{"compound": "Ca2HfS4", "space_group": "Cmmm", "system": "(110) surface, ending in half a plane of Ca over S, from the bulk band edges", "method": "DFT-r2SCAN", "electron affinity [eV]": 1.40}
{"compound": "low-temperature Ni3Sn2 (0 0 1)", "system": "Sn-terminated, with 3 Ni beneath", "method": "DFT-r2SCAN", "surface energy [J/m2]": 1.29}